Calculated properties

HSE12s gives Ca4La2As3O2 (I4/mmm) a density of states within about 0.4 eV of the Fermi level of 0.207 states/eV per atom.
PBEsol gives lead substituting for niobium in NbS (niobium(II) sulfide) (P3m1) (1 in 18) a density of states within about 0.4 eV of the Fermi level of 0.604 states/eV per atom.
r²SCAN+SOC predicts that neutral bismuth on the yttrium site in LaYBiTe (R3m) (52-atom cell) has a density of states within about 0.4 eV of the Fermi level of 0.444 states/eV per atom.
vdW-DF2 gives Zn substituting for Co in Co2ZrSi2 (I4/mmm) (1 in 10) a density of states within about 0.4 eV of the Fermi level of 0.600 states/eV per atom.